DFT results

Compound; Symmetry; Functional; Remark; ΔEf [eV/atom]
arsenic sulfoiodide; P2_1/m; r2SCAN+D3(BJ); -; -0.3
Zr3Rh2PdAl3; P-62m; PBEsol; -; -0.8
NbRhAl2; P4/mmm; rev-vdW-DF2; -; -0.6
Sr2CuI6; C2/m; r2SCAN; doubtful: it includes the strain energy of another functional's geometry; -1.4